Calculated properties

When interstitial H in amorphous In-Ga oxide (In:Ga = 2:1) (180-atom sample no. 7) is calculated with DFT-r2SCAN (remark: a learned potential made the glass; not checked against measurements), the mean ΔE over all O sites (reference: most stable form found), charge +1 is 0.93 eV and the std. dev. of E over all O sites, charge state +1 is 0.40 eV.
We ran r²SCAN+rVV10 on the reaction Hf(MeCp)2Me(OMe) → Hf(MeCp)2(OMe)* + Me* (opening one of the surface's Si-Si bonds; Hf(MeCp)2Me(OMe) = methoxo(methyl)bis(methylcyclopentadienyl)hafnium) on 2×1-reconstructed Si(100) with both atoms of each dimer terminated by one H apiece (1.18 nm² cell) (remark: this method missed its lab check on barriers; from a constrained structure, not a true saddle) and found that its energy barrier with respect to the adsorbed state is 1.38 eV and its TS energy relative to separated reactants is 0.70 eV.
When the band of the rock of CH3 bonded to N (the 4th highest in wavenumber of 4 such; one mode per cell) at the reacting site after the step N-H* + SiMe2(NMe2)2 → N-SiMe2(NMe2)* + HNMe2 on β-Si3N4(0001) with 6.0 NH2/nm² and 6.0 NH/nm² (1.5 nm² cell) is calculated with DFT-PBEsol (remark: such values missed their lab check in r2SCAN+rVV10; the product may have lower forms), the harmonic frequency is 1038 1/cm.
We ran r²SCAN+rVV10 on the monoclinic P21/c phase of ZrO2 with 1.56% uncompensated vacancies on the O sublattice (clamped to the polar phase's (111) plane at +2% biaxial strain, in its own lowest orientation, Zr32O63 cell) (remark: not checked against measurements) and found that its mean static dielectric constant at fixed strain is 21.4, its static permittivity normal to the film at fixed strain, with its long axis at about 55° to the film's normal, its twofold axis at about 55° to the film's normal and the normal within its obtuse angle is 22.1, its direction-averaged optical permittivity is 5.25, its minimum principal static dielectric constant (clamped, constant strain) is 18.1, its intermediate principal static dielectric constant at constant strain is 22.7 and its largest principal static εr at constant strain is 23.4.